Mo3Ru (space group Pm-3n) by WC → DOS within ~0.2 eV of E_F 1.169 states/eV per atom
B2SeSnV4 (space group P-6m2), same cell size and shape as V4SnC2Se by DFT (PBEsol) → DOS within ~0.2 eV of E_F 0.567 states/eV per atom
C3Hf2Zr (space group I4/mmm) by BEEF-vdW → DOS within ~0.2 eV of E_F 0.137 states/eV per atom
AlBa2Ge (space group R3m) by DFT (r2SCAN) → DOS within ~0.2 eV of E_F 0.734 states/eV per atom, avg. Fermi velocity v_F 3.250 10⁵ m/s, ħω_p (directional average) 2.585 eV, intraband plasma energy for polarisation parallel to the basal plane 2.824 eV, ω_p ∥ c 2.022 eV, orientation-averaged ρλ product 27.72 10⁻¹⁶ Ω m²
Al2LaSi2Sr (space group P-3m1) by LAK → DOS within ~0.2 eV of E_F 0.351 states/eV per atom
CSi7 (space group Amm2), sheared by +1.12% between the [100] and [001] axes by optB86b-vdW → DOS within ~0.2 eV of E_F 0.083 states/eV per atom
ScSnTe (space group P4/nmm) by DFT (PBEsol) → DOS within ~0.2 eV of E_F 0.501 states/eV per atom, G_Hill 39.48 GPa, polycrystalline Young's modulus (Hill) 99.23 GPa, elastic stiffness coefficient c11 126.6 GPa, elastic stiffness coefficient c12 60.24 GPa, elastic stiffness coefficient c13 31.11 GPa
Au2LiSi (space group Fm-3m) by DFT (r2SCAN) → DOS within ~0.2 eV of E_F 0.243 states/eV per atom, avg. Fermi velocity v_F 10.56 10⁵ m/s, ħω_p (directional average) 7.007 eV, orientation-averaged ρλ product 11.00 10⁻¹⁶ Ω m²